DFT results

wurtz-stannite Ag$_2$CdSiS$_4$ | r2SCAN | total magnetic moment per atom: 0.00 μB/atom
Sc3Zr2N4 [R-3m] | r2SCAN | total magnetic moment per atom: 0.00 μB/atom
Li15MnO7N [Pm] | PBE0 | theoretical density: 2.42 g/cm3 | energy relative to competing phases: 149 meV atom⁻¹
TlRhGeSeS3 [R-3] | r2SCAN | cell volume per atom: 26.3 Å^3/atom